[RPBE] phosphorus replacing aluminum at a Σ5 (210)[001] symmetrical tilt boundary in CsCl-structured RuAl, 0.84 solute atoms per nm² (remark: not checked against measurements): segregation energy from the same sort of site in bulk RuAl (negative if bound) (most stable site) = -0.80 eV